{"compound": "InBi", "space_group": "P4/nmm", "system": "(100) surface, 4.9 Å film", "method": "SevenNet-l3i5 (machine-learned potential)", "γ_surf [J m-2]": 0.25}